DFT results

B2 HfCo [Pm-3m] | HSE06 | local spin moment on Hf 0.32 μB | local spin moment on Co 1.74 μB